Calculated properties

The carbon–phosphorus complex (C_Si–P_Si) in 4H-silicon carbide (4H polytype, charge 0, spin 1/2, on the quasi-cubic site of Si and the quasi-cubic site of Si, about C1 symmetry, nucleus: Si with 4 C at 1.88 to 1.90 Å, 2.67 Å from the atom with the most spin) was studied in PBEsol on HSE06 geometries (remark: this charge is never the stable one; the isotropic part lacks core polarization), where its ²⁹Si isotropic hyperfine coupling constant equals -39.9 MHz and its axial spin-dipolar term b of the ²⁹Si A-tensor (A∥ = a_iso + 2b) equals -2.49 MHz. Within r2SCAN on HSE06 geometries, C on Si's site next to Mg on Si's site in β-Si3N4 [P63/m] (charge -1, spin 1/2, about C1 symmetry, nucleus: Si with 4 N at 1.68 to 1.75 Å, 3.25 Å from the atom with the most spin) (remark: the isotropic part lacks core polarization) is found to have a ²⁹Si isotropic hyperfine coupling constant of 13.2 MHz and an axial spin-dipolar term b of the ²⁹Si A-tensor (A∥ = a_iso + 2b) of -0.69 MHz. Within DD-PBE0 on HSE06 geometries, the boron–tellurium complex (B_Si–Te_Si) in silicon (Si) (charge 0, spin 1/2, about Cs symmetry, nucleus: Si with 4 Si at 2.36 Å, 4.5 Å from the atom with the most spin) (remark: the cell is far too small for this state; sensitive to the k-mesh; the isotropic part lacks core polarization) is found to have a ²⁹Si isotropic hyperfine coupling constant of -18.9 MHz and an axial spin-dipolar term b of the ²⁹Si A-tensor (A∥ = a_iso + 2b) of 0.10 MHz. Zn on Si's site in zinc-blende SiGe [F-43m] (an ordered alloy, charge -1, spin 1/2, about Cs symmetry, nucleus: Si with 4 Ge at 2.40 to 2.41 Å, 6.05 Å from the atom with the most spin, mean of 2 alike) was studied in PBEsol on HSE06 geometries (remark: probably depends on the cell's size; the isotropic part lacks core polarization), where its ²⁹Si isotropic hyperfine coupling constant equals -7.85 MHz and its axial spin-dipolar term b of the ²⁹Si A-tensor (A∥ = a_iso + 2b) equals -3.40 MHz.